Simulation summary

Ru2Rh2Al3Sn2 (Cmmm) by r2SCAN -> magnetic moment per atom 0.00 Bohr magnetons per atom
Pt/Rh/Pt(111) sandwich structure at a lattice strain of −1.3% and a temperature of 150 °C by RPBE adsorption energies and vibrations in a desorption rate by detailed balance -> temperature for thermal desorption 347 K